{"formula": "PdIr", "sg": "P4/mmm", "xc": "WC", "remark": "doubtful: it includes the strain energy of another functional's geometry", "mixing energy relative to Pd and Ir in the Fm3̄m structure [meV/atom]": 175.9}